[vdW-DF2] Rb2LiIrI2Br4 in C2/m (remark: doubtful): mean electron effective mass = 1.23 electron masses
[LDA (VWN)] VRhGe in F-43m, on the lattice of VCoGe: calculated band gap = 0.20 eV